Computed values

zinc-blende MnN, sulfur-on-nitrogen substitution, 1 in every 16 substituted | PBEsol | unit-cell parameter a: 4.256 Å | average distance from the dopant site to its 4 nearest neighbors: 2.182 Å | per-atom volume change ΔV/V0: 3.614 %
rock-salt KCl [Fm-3m], (110) surface, 15.8 Å film | PBE+D3(BJ)-ATM | CBM depth below vacuum: 1.40 eV; vs measured: KCl (Fm-3m): electron affinity = 0.413 eV
rock-salt NbC, (001) slab, t_film = 17.9 Å | PBE | E_vac − EF: 3.67 eV; vs measured: NbC (Fm-3m): work function = 3.8 eV
CuAu-ordered Ga2SbAs [P-4m2], neutral Sb vacancy, 32-atom cell | PBEsol | average outward relaxation of the first-neighbor shell around the defect: -0.512 Å | maximum host-atom displacement: 0.704 Å
tetragonal Fe2Pt3Pd3 [P4mm, tetragonal] | EAM (force field) | modulus of rigidity (Hill average): 70.42 GPa | Hill-averaged Young's modulus: 191.8 GPa | C11: 291.0 GPa | C12: 202.7 GPa | C13: 200.3 GPa | C33: 287.4 GPa
monoclinic ZrSnSe4 [P2/m, monoclinic], 2D sheet, N = 2 layers | LDA | electronic DOS in a window of about ±0.2 eV centered on the Fermi energy: 0.240 states/eV per atom
rhombohedral Bi2Te3 [R-3m, rhombohedral] | PBE+D3(BJ) | calculated band gap: 0.23 eV; vs measured: band gap = 0.14 eV (300 K, optical absorption)
CsCl-type ZrRu, (110) slab, t_film = 9.1 Å | r2SCAN | surface energy per unit area: 2.29 J/m²
In4Al3GaS4Se4 [Pm] | PBE+rVV10L | calculated band gap: 1.05 eV
trigonal Nb2WMoS8 [P3m1, trigonal], tantalum-on-niobium substitution (site 1 of 2), with 16.7% tantalum | PBE+D3(BJ) (remark: doubtful) | electronic DOS in a window of about ±0.4 eV centered on the Fermi energy: 0.346 states/eV per atom
orthorhombic SnGeSe2 [Pmc21, orthorhombic], 2D sheet, N = 2 layers | rev-vdW-DF2 (remark: doubtful) | VBM depth below vacuum: 4.94 eV
rhombohedral InGaSe2 [R3m, rhombohedral], 2D sheet, 1 monolayer | PBEsol+D3(BJ) (remark: doubtful: it includes the strain energy of another functional's geometry) | enthalpy of formation: -0.34 eV per atom
Sn2SeS3, neutral sulfur-on-tin antisite (next to 4 S and 2 Se) in a sheet, 36 atoms per supercell | HSE06@PBE | calculated largest Eg near the Fermi energy: 1.892 eV | calculated energy separation between the highest filled and lowest empty states: 1.892 eV
monoclinic SiGe [C2/m, monoclinic], (001) slab, 20.1 Å thick hydrogen-passivated film | HSE06@PBE | CBM depth below vacuum: 3.55 eV
Sn3GeO8 [Cmmm], neutral Sn vacancy (site 2 of 2), 24-atom cell | PBEsol | average outward relaxation of the first-neighbor shell around the defect: 0.097 Å | maximum host-atom displacement: 0.151 Å
tetragonal SnSi2Ge3 [I-4m2, tetragonal], (100) slab, 8.1 Å thick hydrogen-passivated film | r2SCAN | excess energy per unit surface area vs. the bulk and free H2 molecules: 0.259 J/m²
orthorhombic HfS2 [Pca21, orthorhombic] | PBEsol | me*: 0.81 m_e
trigonal Cd2SSe [P3m1, trigonal], neutral sulfur-on-selenium antisite, vs. pure elements, 36 atoms/cell | PBEsol | defect formation energy: -0.15 eV
monoclinic NbW3S5Se3 [Cm, monoclinic], 2D sheet, 1 monolayer | PBE+D3(BJ) | calculated band gap: 0.00 eV
In3AuSn [Cm] | PBEsol | volume per atom: 24.0 Å³/atom
monoclinic Zn3Al2SnO8 [Cm, monoclinic], lead-on-aluminum substitution (site 2 of 2), 1 in every 4 substituted | SevenNet-l3i5 (machine-learned potential) | energy of substitution: 6.64 eV
tetragonal Pb2HfTiO6 [P4mm, tetragonal], aluminum-on-lead substitution, 1 in every 8 substituted | r2SCAN+rVV10 (remark: doubtful: it includes the strain energy of another functional's geometry) | energy of substitution: -0.47 eV
rhombohedral GeSb2SeTe3 [R3m, rhombohedral], 2D sheet, 1 monolayer | r2SCAN | calculated minimum direct band gap: 0.534 eV
Al2SeS, neutral aluminum vacancy (next to 1 Al and 3 S) in a sheet, vs. pure elements, 36 atoms/cell | PBEsol | defect formation energy: 2.47 eV
WMoS4, 2D sheet | PBE | unit-cell parameter a: 3.185 Å | unit-cell parameter b: 5.518 Å | thickness excluding van der Waals radii: 3.136 Å
orthorhombic Ti2N2O [Cmc21, orthorhombic], neutral nitrogen vacancy, 30 atoms per supercell | PBE | net μ_spin per cell: 1 μB | maximum local spin moment: 0.117 μB
inverse spinel Cd2SnO4 [Imma, orthorhombic], neutral cadmium self-interstitial, 28 atoms per supercell | PBEsol | calculated energy separation between the highest filled and lowest empty states: 0.000 eV
trigonal ZrFe6Si3Ge3 [P3m1, trigonal] | MACE-MPA-0 (machine-learned potential) (remark: not the ground state) | bulk modulus: 152 GPa
cubic Li2O [Fm-3m, cubic], neutral lithium vacancy, 24 atoms per supercell | PBEsol | average outward relaxation of the first-neighbor shell around the defect: 0.087 Å | maximum host-atom displacement: 0.191 Å
tetragonal Si5Ge2C [P-42m, tetragonal] | PBEsol | mass density: 3.498 g/cm3 | mean NN distance: 2.135 Å | unit-cell parameter a: 5.204 Å | c: 5.217 Å | average nearest-neighbor distance around Ge (CN = 4): 2.360 Å | average nearest-neighbor distance around C (CN = 4): 2.006 Å
trigonal Ti2VFe3 [P-3m1, trigonal] | PBEsol | net magnetization: 0.10 Bohr magnetons per atom
tetragonal ScGa2AlN4 [P-42m, tetragonal], carbon-on-nitrogen substitution, with 25% carbon | PBEsol | unit-cell parameter a: 4.623 Å | c: 4.565 Å | average distance from the dopant site to its 4 nearest neighbors: 2.032 Å | per-atom volume change ΔV/V0: 2.915 %